Calculated properties

- H/Si(100)-(2×1) with H-Si-Si-H dimers, etch step (*Si)2(*SiH)SnF + HF(g) + H2O(g) → (*Si)2SnF2 + *SiH2 + H2O(g) (HF breaking the Sn-Si dimer bond, with H2O as the proton's relay; Sn in place of the reacting Si atom), supercell cross-section 1.18 nm²: HSE06-D3(BJ)//r²SCAN+rVV10 (remark: its k-points omit Γ, so the gap may be too wide) lowest unoccupied orbital energy ε_LUMO of the slab relative to E_vac (post-step, any volatile product removed) -3.88 eV
- otherwise hydrogen-terminated 4H-SiC(000-1) surface, reaction SiH2Cl* + H* → SiH2* + HCl(g) (elimination from an adsorbed fragment; the group's Cl leaves with the other site's H, and its Si atom bonds to that site) at two neighbouring top atoms (C-SiH2Cl and C-H), slab area 0.98 nm² per cell: HSE06-D3(BJ)//r²SCAN+rVV10 (remark: its k-points omit Γ, so the gap may be too wide) lowest unoccupied orbital energy of the slab on the vacuum scale after the step, once any gaseous product has left -1.10 eV
- Ge(111), with one H on each top Ge atom, etch step (*Ge)3GeF + HF(g) + H2O(g) → (*Ge)2GeF2 + *GeH + H2O(g) (HF breaking the Ge-Ge back bond, with H2O as the proton's relay), 1.25 nm² cell: HSE06-D3(BJ)//r²SCAN+rVV10 (remark: its k-points omit Γ, so the gap may be too wide) lowest unoccupied orbital energy ε_LUMO of the slab relative to E_vac (post-step, any volatile product removed) -3.50 eV
- SiO2(101) surface in the α-cristobalite phase with a silanol number of 4.9 OH/nm² (single silanols), etch step (*O)SiF3 + CH2F2(g) → *OCH2F + SiF4(g) (CH2F2 breaking the last Si-O back bond; once the site has reacted with 2 HF), supercell cross-section 1.63 nm²: HSE06-D3(BJ)//r²SCAN+rVV10 lowest unoccupied orbital energy ε_LUMO of the slab relative to E_vac (post-step, any volatile product removed) -1.31 eV